Computed values

Sc4HfTiIn6 in I4/mmm, +2.25% biaxial strain in the (001) plane | PET-OMat-S (machine-learned potential) (remark: without LO-TO splitting) | highest Γ-point phonon frequency 224 cm⁻¹
ordered RbSe$_{0.75}$S$_{0.25}$ in P3m1 | PBE0 (remark: without LO-TO splitting) | highest Γ-point phonon frequency 375 cm⁻¹
Ba$_{2}$SnO$_{4}$ in Fddd | rigid-ion Morse (force field) (remark: without LO-TO splitting) | highest Γ-point phonon frequency 758 cm⁻¹
ordered BeSe$_{0.4}$Te$_{0.6}$ in I$\bar{4}$m2, P = 3 GPa | DFT (PBEsol) (remark: without LO-TO splitting) | highest Γ-point phonon frequency 590 cm⁻¹
NaIn2GaI4 in P2/m | PET-MAD-S 1.6 (machine-learned potential) (remark: without LO-TO splitting) | highest Γ-point phonon frequency 125 cm⁻¹
1T-SnSe$_{2}$ in P$\bar{3}$m1, sheared by +1.5% between the [11$\bar{2}$0] and [1$\bar{1}$00] axes | optB88-vdW (remark: without LO-TO splitting) | highest Γ-point phonon frequency 226 cm⁻¹
Cs$_{3}$Rb$_{2}$LiSb$_{2}$ in R$\bar{3}$m | SevenNet-0+D3(BJ) (machine-learned potential) (remark: without LO-TO splitting) | highest Γ-point phonon frequency 257 cm⁻¹
MgVO$_{3}$ in Cmcm, -2% strain applied along the [001] axis | DFT (r2SCAN) (remark: without LO-TO splitting) | highest Γ-point phonon frequency 993 cm⁻¹
Mg$_{2}$PtAg in Fm$\bar{3}$m | DFT (PBEsol) (remark: without LO-TO splitting) | highest Γ-point phonon frequency 286 cm⁻¹
Ba2SrSnO in P4/mmm | DFT (LDA) (remark: without LO-TO splitting) | highest Γ-point phonon frequency 233 cm⁻¹
Hf$_{3}$Rh in Fm$\bar{3}$m, keeping the Nb$_{3}$Rh lattice | DFT (PBEsol) (remark: without LO-TO splitting) | highest Γ-point phonon frequency 179 cm⁻¹
two-layer pseudowollastonite (CaSiO$_{3}$), +2.4% [001] uniaxial strain, lateral dimensions fixed | DFT (PBEsol) (remark: without LO-TO splitting) | highest Γ-point phonon frequency 1124 cm⁻¹
ZnAg$_{5}$ in P4/mmm | DFT (LDA) (remark: without LO-TO splitting) | highest Γ-point phonon frequency 208 cm⁻¹
Y$_{3}$C in Immm | DFT (r2SCAN) (remark: without LO-TO splitting) | highest Γ-point phonon frequency 386 cm⁻¹
In$_{2}$PBi in I$\bar{4}$2d | DFT (LDA) (remark: without LO-TO splitting) | highest Γ-point phonon frequency 310 cm⁻¹
GdCuMnGe$_{2}$ in I$\bar{4}$m2, biaxially strained by -3.6% in the (100) plane, cell otherwise fixed | DFT (r2SCAN) (remark: without LO-TO splitting) | highest Γ-point phonon frequency 295 cm⁻¹